According to LAK on r2SCAN geometries, a Ga atom (bonded to 4 O and 1 H; to 4 O without the defect; 1.77 Å from the defect) at an O vacancy holding two H (charge +2; as one H on metal and a hydroxyl; the missing O was bonded to 2 Ga and 1 Zn; nearest metals Ga at 2.0 Å, Zn at 2.1 Å, Ga at 2.5 Å, Ga at 3.1 Å and In at 3.4 Å) in glassy InGaZnO4 (remark: such values missed their lab check; a learned potential made the glass) has a C_Q (e²qQ/h) of ⁷¹Ga of -15.5 MHz.